DFT results

When the (0001) surface of GaN, three quarters of its topmost gallium atoms capped by OH and the remainder by H$_{2}$O, following adsorption of 7.6 HF per square nanometer (1.05 nm² cell) is calculated with r2SCAN+rVV10 (remark: a rebuilt layer, which a real surface needn't reach; from a provisional projection; the polar slab has an unscreened field; the starting surface has a lower form), the mean ICOHP per H-O bond, added H with 1 O neighbors is -8.81 eV and the ICOBI-derived mean bond order of H–O bonds formed by added H having 1 O in the first coordination shell is 0.72. We ran r2SCAN+rVV10 on HBr-dosed m-HfO$_{2}$($\bar{1}$11), initially clean, at an uptake of 1.5 HBr nm⁻² (1.31 nm² cell) (remark: from a provisional projection) and found that its mean ICOHP per H-O bond, added H with 1 O neighbors is -9.21 eV and its ICOBI-derived mean bond order of H–O bonds formed by added H having 1 O in the first coordination shell is 0.78. When hydroxylated β-Ga$_{2}$O$_{3}$(010) (5.8 terminal and 5.8 bridging OH/nm²) after adsorption of 5.8 HCl/nm² (1.37 nm² cell) is calculated with r2SCAN+rVV10 (remark: a rebuilt layer, which a real surface needn't reach; from a provisional projection), the mean ICOHP per H-O bond, added H with 1 O neighbors is -8.81 eV and the ICOBI-derived mean bond order of H–O bonds formed by added H having 1 O in the first coordination shell is 0.70. When rearranged OH-terminated amorphous Al$_{2}$O$_{3}$ after adsorption of 0.9 HCl/nm² (1.11 nm² cell) is calculated with r2SCAN+rVV10 (remark: a rebuilt layer, which a real surface needn't reach; from a provisional projection; one patch of a glass that a learned potential made), the mean ICOHP per H-O bond, added H with 1 O neighbors is -9.48 eV and the ICOBI-derived mean bond order of H–O bonds formed by added H having 1 O in the first coordination shell is 0.77. We ran r2SCAN+rVV10 on rearranged fluorinated rutile TiO$_{2}$(110) with F at terminal and bridging sites, after HF adsorption to a coverage of 5.2 nm⁻² (1.15 nm² cell) (remark: a rebuilt layer, which a real surface needn't reach; from a provisional projection; sensitive to the slab's thickness) and found that its mean ICOHP per H-O bond, added H with 1 O neighbors is -9.33 eV and its ICOBI-derived mean bond order of H–O bonds formed by added H having 1 O in the first coordination shell is 0.74. We ran r2SCAN+rVV10 on initially bare (110)-oriented rutile SnO$_{2}$ after a surface uptake of 3.1 × 10¹⁴ HCl/cm² (1.29 nm² cell) (remark: from a provisional projection; sensitive to the slab's thickness) and found that its mean ICOHP per H-O bond, added H with 1 O neighbors is -9.04 eV and its ICOBI-derived mean bond order of H–O bonds formed by added H having 1 O in the first coordination shell is 0.75. We ran r2SCAN+rVV10 on initially bare α-quartz SiO2(0001), closed by siloxane bridges, after adsorbing 7.0 HF per nm² (1.44 nm² cell) (remark: a rebuilt layer, which a real surface needn't reach; from a provisional projection) and found that its mean ICOHP per H-O bond, added H with 1 O neighbors is -9.24 eV and its ICOBI-derived mean bond order of H–O bonds formed by added H having 1 O in the first coordination shell is 0.76. When initially bare amorphous InGaZnO4, after adsorbing 12.0 HBr per nm² (1.16 nm² cell) is calculated with r2SCAN+rVV10 (remark: a rebuilt layer, which a real surface needn't reach; from a provisional projection; one patch of a glass that a learned potential made), the mean ICOHP per H-O bond, added H with 1 O neighbors is -8.89 eV and the ICOBI-derived mean bond order of H–O bonds formed by added H having 1 O in the first coordination shell is 0.72.